Calculations on the (10-10) surface of TlBi2 in P6/mmm (ending in half a plane of Tl over Bi) with r2SCAN+rVV10 yield a work function φ of 3.8 eV.